low quartz (SiO2), Ge on the Si site (GeSi), net spin 0 μB at charge 0 and 1 μB at charge -1; r2SCAN (remark: the same atoms are lower as another defect; this method missed its lab check); transition level above valence band (0/-1): 6.18 eV; transition level below conduction band (0/-1): 0.43 eV
lithium adatom on a free-standing trigonal-prismatic (2H) WS2 monolayer; r2SCAN+rVV10 (remark: depends on the cell's size; not checked against measurements); formation energy when neutral (from bcc Li): 0.05 eV
gas-phase ion-pair formation e⁻ + Ir(Me-amd)(CO)2 → Ir(CO)2⁻ + Me-amd⁺ (rearranged) + e⁻, Me-amd: N,N'-dimethylacetamidinato; ωB97M-V//ωB97X-D3(BJ) (remark: not checked against measurements); thermochemical threshold energy at 0 K: 10.73 eV
HfZrO4 (P21), Y on Hf's site, an ordered alloy; DD-RSH-CAM (remark: this method missed its lab check); highest stable charge: 1 e; lowest stable charge: -1 e
O* on a-HfO2, OH density 6.7 nm⁻², coverage 0.84 per nm²; RPBE-D3//r2SCAN+rVV10 (remark: not checked against measurements; one small patch, and a learned potential made the glass; a bond of the surface opens); adsorption energy (negative if bound): -2.43 eV; adsorption energy (against half a free O2 molecule): 0.47 eV
Al3Ti (I4/mmm, no. 139), F on the Al site (FAl), the 2b Al site, D022 structure; RPBE + defect scattering theory (remark: not checked against measurements); residual resistivity in the dilute limit (averaged over directions): 24.5 μΩ cm per at.%
gaseous phosphoryl chloride (POCl3), P atom (bonded to O and 3 Cl), isolated molecule; r2SCAN ΔSCF on r2SCAN+rVV10 geometries; core-level P 2p3/2 binding energy (from the vacuum level, calibrated to one measured line): 141.01 eV; core-level P 2p3/2 binding-energy shift (relative to P bonded to 3 H in gaseous PH3): 3.97 eV; initial-state part of the P 2p3/2 shift (relative to P bonded to 3 H in gaseous PH3): 4.55 eV; final-state (screening) part of the P 2p3/2 shift (relative to P bonded to 3 H in gaseous PH3): -0.58 eV
Si–N bond cleavage in the silicon nitride cluster model Si(NH2)2F-NHSiH3 by HF with H3PO4 in aqueous solution, 3 further explicit waters, etchant at 1 mol/L, its parts already together, associative path; ωB97M-V/C-PCM//B3LYP-D4 (remark: this method missed its lab check); Gibbs energy of the reactant complex relative to the separated reactants (25 °C): 13.1 kJ/mol; Gibbs energy of the first transition state relative to the separated reactants (Si-F forms, 25 °C): 26.0 kJ/mol; Gibbs energy of the first intermediate relative to the separated reactants (adduct, 25 °C): -53.5 kJ/mol; Gibbs energy of the second intermediate relative to the separated reactants (adduct, 25 °C): -61.5 kJ/mol; Gibbs energy of the third transition state relative to the separated reactants (Si-O forms, 25 °C): -33.9 kJ/mol; Gibbs energy of the third intermediate relative to the separated reactants (adduct, 25 °C): -64.7 kJ/mol
gaseous MoO(OMe), name: methoxooxomolybdenum; PBE0-D3(BJ)//ωB97X-D3(BJ) (remark: not checked against measurements); vertical ionization energy: 7.84 eV; adiabatic ionization energy: 7.71 eV; vertical electron affinity: 0.73 eV; adiabatic electron affinity: 0.79 eV; anion vertical detachment energy: 0.81 eV
bare tungsten(110), reaction [C8H20NSi]* + HfCl4 → Cl* + [C8H20NSi]HfCl3* at a full inhibitor layer of butyl(dimethylamino)dimethylsilane (bound by SiMe2(nBu)(NMe2) → SiC8H20N* + ½ H2; 2.0 per nm²), 1.48 nm² cell; rev-vdW-DF2//r2SCAN+rVV10 (remark: not checked against measurements; from a constrained structure, not a true saddle); transition-state energy (relative to the separated reactants): 0.81 eV; activation barrier (from the adsorbed state): 1.17 eV
a 3-atom Ir cluster on bare ZrN(100), lowest form found, unreacted with the surface; RPBE (remark: the same calculation in r2SCAN+rVV10 missed its lab check; the program warned about an electronic state); binding energy per atom against isolated adatoms (positive if bound): 0.56 eV; energy to detach one atom as an isolated adatom: 1.12 eV; energy per atom relative to the bulk metal: 1.14 eV; binding energy per atom against free atoms (positive if bound): 5.39 eV
gas-phase reaction MoCl5 + Si(OCH3)(OSiH3)3 → Mo(CH3O)Cl4 + SiCl(OSiH3)3, second reactant: a molecular model of a methoxy group; surface modeled: silica; ωB97M-V//ωB97X-D3(BJ) (remark: not checked against measurements); reaction enthalpy at 298 K: -29.3 kJ/mol; Gibbs energy of reaction at 100 °C and 1 bar: -34.1 kJ/mol; Gibbs energy of reaction at 200 °C and 1 bar: -35.3 kJ/mol; Gibbs energy of reaction at 300 °C and 1 bar: -36.4 kJ/mol; Gibbs energy of reaction at 400 °C and 1 bar: -37.6 kJ/mol